DFT results

orthorhombic Bi1 Na1 S2 in Cmmm, no. 65
functional: PBEsol
volume: 23.3 Å³/atom

monoclinic Cl2 Ni1 O1 Pt1 in C2/c, no. 15
functional: r²SCAN
formation energy: -0.64 eV/atom

tetragonal Cd1 Mg2 Te4 Zn1 in I$\bar{4}$2m, no. 121
functional: SCAN+rVV10
computed smallest direct gap: 1.921 eV

trigonal Al1 Ga3 Se3 Te1 in P3m1, no. 156
functional: HSE06+D3
computed band gap: 1.46 eV

tetragonal Ga1 Sr1 Zn3 in I4mm, no. 107, under biaxial strain of +1.5% in the (110) plane
functional: PBEsol
volume: 19.9 Å³/atom

rhombohedral Lu1 O1 Si1 in R$\bar{3}$m, no. 166
functional: LDA
hole mass (harmonic mean over directions): 0.558 m_e
median energy of the optical transitions: 3.598 eV

Cu2Pd2In3Sn in Pmm2
functional: MACE-MPA-0 (machine-learned potential)
shear modulus (Hill average): 20.73 GPa
Young's modulus (Hill average): 56.79 GPa
Poisson's ratio (Hill average): 0.370
longitudinal speed of sound in a polycrystal: 3.363 km/s
transverse speed of sound in a polycrystal: 1.528 km/s
elastic Debye temperature: 193.0 K

monoclinic Al5 Ir1 Ta2 in C2/m, no. 12
functional: PET-OMat-S (machine-learned potential)
volume: 16.1 Å³/atom

trigonal ordered CrS$_{1.5}$Se$_{0.5}$ in P3m1, no. 156, under biaxial strain of +0.5% in the (0001) plane
functional: r2SCAN+D3(BJ)
energy relative to the unstrained cell: 0.632 meV/atom
mean in-plane stress, positive in tension: 1.236 GPa

Ir3NiGa2 in P-3m1
functional: PBEsol
volume: 13.2 Å³/atom

CdAuF5 in P-1, -2.25% biaxial strain in the (001) plane, other dimensions held
functional: CAM-B3LYP
computed smallest direct gap: 7.839 eV

γ''-NbNi$_3$, (001) biaxial strain, ε$_∥$ = +1.5%, ε$_⊥$ = 0
functional: r²SCAN
mean distance to the nearest neighbour: 2.587 Å
shortest distance from Ni to its first shell of neighbours: 2.587 Å
longest distance from Ni to its first shell of neighbours: 2.605 Å